Simulation summary

a-Si0.81Al0.19O0.42N0.99 by r²SCAN with HSE06's shift (remark: a learned potential made the glass) -> calculated optical band gap E_g from the Tauc plot 4.737 eV, index of refraction at 633 nm 1.910
a-Ag17As33S50 (at.%) by r²SCAN with HSE06's shift (remark: a learned potential made the glass; this method failed a lab check: Tauc gap, between like materials) -> calculated optical band gap E_g from the Tauc plot 1.461 eV
a-Ge35Sb16Se49 (at.%) by r²SCAN with HSE06's shift (remark: a learned potential made the glass; this method failed a lab check: Tauc gap, between like materials) -> calculated optical band gap E_g from the Tauc plot 0.788 eV
a-In12Ge11Sb18Te59 (at.%) by r²SCAN with HSE06's shift (remark: a learned potential made the glass; this method failed a lab check: Tauc gap, between like materials) -> calculated optical band gap E_g from the Tauc plot 0.641 eV
a-Ge48Te25Se27 (at.%) by r²SCAN with HSE06's shift (remark: a learned potential made the glass; this method failed a lab check: Tauc gap, between like materials) -> calculated optical band gap E_g from the Tauc plot 0.621 eV
a-(ZrO2)0.684(La2O3)0.316 by r²SCAN with HSE06's shift (remark: a learned potential made the glass) -> calculated optical band gap E_g from the Tauc plot 5.272 eV, index of refraction at 633 nm 2.099
a-(HfO2)0.802(Al2O3)0.198 by r²SCAN with HSE06's shift (remark: a learned potential made the glass) -> calculated optical band gap E_g from the Tauc plot 5.676 eV, index of refraction at 633 nm 1.980
amorphous Ge9Se54Te37 by r²SCAN with HSE06's shift (remark: a learned potential made the glass; this method failed a lab check: Tauc gap, between like materials) -> calculated optical band gap E_g from the Tauc plot 0.904 eV
a-(HfO2)0.491(SiO2)0.297(Al2O3)0.143(ZrO2)0.069 by r²SCAN with HSE06's shift (remark: a learned potential made the glass) -> calculated optical band gap E_g from the Tauc plot 5.788 eV, index of refraction at 633 nm 1.859
a-(Nb2O5)0.408(ZrO2)0.423(TiO2)0.099(HfO2)0.07 by r²SCAN with HSE06's shift (remark: a learned potential made the glass) -> calculated optical band gap E_g from the Tauc plot 4.239 eV, index of refraction at 633 nm 2.222
a-Si48Te20Se32 (at.%) by r²SCAN with HSE06's shift (remark: a learned potential made the glass; this method failed a lab check: Tauc gap, between like materials) -> calculated optical band gap E_g from the Tauc plot 1.582 eV
a-(B2O3)0.471(CaO)0.529 by r²SCAN with HSE06's shift (remark: a learned potential made the glass) -> calculated optical band gap E_g from the Tauc plot 6.864 eV, index of refraction at 633 nm 1.623
a-(TiO2)0.67(SiO2)0.33 by r²SCAN with HSE06's shift (remark: a learned potential made the glass) -> calculated optical band gap E_g from the Tauc plot 4.340 eV, index of refraction at 633 nm 2.051
a-(Ta2O5)0.399(HfO2)0.601 by r²SCAN with HSE06's shift (remark: a learned potential made the glass) -> calculated optical band gap E_g from the Tauc plot 4.781 eV, index of refraction at 633 nm 2.075
a-Ge22Sb12Se66 (at.%) by r²SCAN with HSE06's shift (remark: a learned potential made the glass; this method failed a lab check: Tauc gap, between like materials) -> calculated optical band gap E_g from the Tauc plot 1.717 eV
a-(SiO2)0.715(Y2O3)0.212(GeO2)0.073 by r²SCAN with HSE06's shift (remark: a learned potential made the glass) -> calculated optical band gap E_g from the Tauc plot 6.329 eV, index of refraction at 633 nm 1.671
a-(HfO2)0.662(La2O3)0.15(Ta2O5)0.1(TiO2)0.088 by r²SCAN with HSE06's shift (remark: a learned potential made the glass) -> calculated optical band gap E_g from the Tauc plot 4.702 eV, index of refraction at 633 nm 2.089
a-(B2O3)0.408(TiO2)0.4(Al2O3)0.192 by r²SCAN with HSE06's shift (remark: a learned potential made the glass) -> calculated optical band gap E_g from the Tauc plot 4.356 eV, index of refraction at 633 nm 1.770
amorphous Ge20Ag6Te74 by r²SCAN with HSE06's shift (remark: a learned potential made the glass; this method failed a lab check: Tauc gap, between like materials) -> calculated optical band gap E_g from the Tauc plot 0.455 eV
a-(Al2O3)0.9(Nb2O5)0.1 by r²SCAN with HSE06's shift (remark: a learned potential made the glass) -> calculated optical band gap E_g from the Tauc plot 4.388 eV, index of refraction at 633 nm 1.760
a-Ga23Ge8Te48Se21 (at.%) by r²SCAN with HSE06's shift (remark: a learned potential made the glass; this method failed a lab check: Tauc gap, between like materials) -> calculated optical band gap E_g from the Tauc plot 0.750 eV
a-Al0.68Si0.32O0.99N0.45 by r²SCAN with HSE06's shift (remark: a learned potential made the glass) -> calculated optical band gap E_g from the Tauc plot 4.863 eV, index of refraction at 633 nm 1.775
72SiO2–20GeO2–8TiO2 glass (mol%) by r²SCAN with HSE06's shift (remark: a learned potential made the glass) -> calculated optical band gap E_g from the Tauc plot 5.315 eV, index of refraction at 633 nm 1.520
a-(SnO2)0.754(SiO2)0.199(In2O3)0.047 by r²SCAN with HSE06's shift (remark: a learned potential made the glass) -> calculated optical band gap E_g from the Tauc plot 2.559 eV, index of refraction at 633 nm 1.974